Computed values

When B2 ErMg is calculated with PBEsol+U, the total magnetic moment per atom is 1.59 μB per atom.
When SnZnCr₄C₂ in No. 187 is calculated with SevenNet-l3i5 (machine-learned potential), the mean atomic volume is 12.0 Å³/atom.